Computed values

With DFT-PBEsol, we obtain for cubic intermetallic Mo6CoCu in Pm-3, #200 (remark: doubtful) a maximum local spin moment of 0.605 μB.